With HSE06, we obtain for AlN on GaN(0001) with F incorporated interstitially at the interface (2.85×10¹⁴ cm⁻²) an energy of the interstitial configuration in the interior of the GaN layer, measured from the primary interface site of 0.52 eV, a relative energy of the interface interstitial (main interface site as zero) of 0.00 eV and an energy of the interstitial configuration in the interior of the AlN layer, measured from the primary interface site of -0.29 eV.